First-principles data

r2SCAN + spin-orbit coupling run on Li5GeP3 (P21/c) finished: valence-band spin splitting = 0.00 meV, valence-band spin-splitting constant = 0.00 eV Å, conduction-band spin splitting Δ_c = 0.00 meV, spin-splitting coefficient α_CB = 0.00 eV Å
GW (G₀W₀@r2SCAN) run on ordered Mg0.75Zn0.25O (Pm-3m) finished: computed smallest direct gap = 6.38 eV, quasiparticle renormalization factor Z at the VBM = 0.80, QP renormalization factor Z_CBM = 0.85, computed fundamental gap including spin–orbit effects = 5.11 eV, computed smallest direct gap including spin–orbit coupling (SOC) = 6.37 eV
r²SCAN run on Ba8Ag2In3 (Cmmm) finished: Ba 5p orbital occupancy per atom = 6.0, mean energy of the filled barium 5p states measured from the Fermi level = -14.55 eV, Ag 4d orbital occupancy per atom = 9.9, mean energy of the filled silver 4d states measured from the Fermi level = -4.94 eV, In 5s orbital occupancy per atom = 1.7, mean energy of the filled indium 5s states measured from the Fermi level = -5.00 eV
r2SCAN shifted to the HSE06 gap run on CsGaO2 (Cmce) finished: photon energy at which the direct absorption coefficient reaches 1 μm⁻¹ = 5.00 eV, computed absorption threshold measured from the band-gap energy = 0.24 eV, photon energy at which the direct absorption coefficient reaches 10 μm⁻¹ = 5.76 eV, α_dir(589 nm) = 0.00 per μm, ideal solar cell efficiency for a 0.5 μm thick absorber with direct absorption only = 0.0 %